Computed values

| crystal | system | functional | remark | shortest bond length Ru-H [Å] | longest bond length Ru-H [Å] | shortest bond length Ru-Ru [Å] | longest bond length Ru-Ru [Å] |
|---|---|---|---|---|---|---|---|
| Ru(0001), with a full layer of H in fcc hollows | surface Ru atom (bonded to 4 H and 9 Ru; 0.1 Å above the adsorbate-free surface's top heavy atom) beside intact adsorbed NH, coverage 0.99 per nm² | r2SCAN+rVV10 | at best metastable, as a reacted form is lower; a bond of the surface opens | 1.59 | 1.82 | 2.71 | 2.74 |